First-principles data

Rh3Pt [Pm-3m] | r²SCAN | calculated band gap: 0.0 eV